Simulation summary

Task: estimate the ωB97M-V//r2SCAN+rVV10 result for the etch step (*Si)SiCl3 → *SiCl + SiCl2(g) (SiCl2 leaving; once the site has reacted with 2 HCl) on silicon (100)-(2×1) with a single chlorine on each dimer atom (surface unit cell of 1.18 nm²) (remark: r2SCAN+rVV10 missed its lab check on barriers; includes the strain of a crowded layer).
Answer: reaction barrier 1.78 eV and E$_{TS}$ − E$_{products}$(ads) 0.94 eV

Task: estimate the r2SCAN+rVV10 result for the etch step (*O)3SiF + PF5(g) → (*O)2SiF2 + *OPF4 (PF5 breaking the Si-O back bond) on a-SiO$_2$ (4.1 OH/nm²) (at the Si atom initially bonded to one F (1.56 Å) and three O (1.61, 1.62, 1.63 Å), 1.61 Å bond cleaved, 1.45 nm² surface cell) (remark: this method missed its lab check on barriers; one patch of a glass that a learned potential made; one site of one small amorphous model; the surface is metastable, as it has a lower form).
Answer: activation energy from the adsorbed state 1.21 eV, barrier height relative to the separated reactants 0.51 eV, backward activation energy E$_a$,b 0.74 eV and overall activation energy (maximum energy increase from any state to any subsequent state) 1.21 eV